Calculated properties

Formula; Symmetry; Functional; Result
TaVP4; Cm, no. 8; r²SCAN; "interband contribution to ε_2 at 3 eV 19; interband contribution to ε_2 at 5 eV 18"
GdScS2I2; Pmm2, no. 25; r2SCAN+rVV10; maximum local spin magnetic moment μ_spin within a sphere 6.95 μB